Simulation summary

DFT-r2SCAN gives an O atom (bonded to 2 In and 1 Ga; 2.84 Å from the defect) at an O vacancy holding two H (charge +2; as one H on metal and a hydroxyl; the missing O was bonded to 2 In and 2 Ga; nearest metals Ga at 1.7 Å, In at 2.3 Å, In at 2.4 Å, Ga at 2.6 Å and In at 3.5 Å) in amorphous In-Ga-Zn oxide (In:Ga:Zn = 3:2:1) (remark: not checked against measurements; a learned potential made the glass; without the cell's charged background, about 0.2 eV higher per unit of positive charge; with the core hole its sign may differ) an initial-state O 1s core-level binding energy shift relative to the O average in the defect-free film of 0.10 eV and a ΔE_B(O 1s, initial state) with respect to the same site in the defect-free cell of 0.07 eV.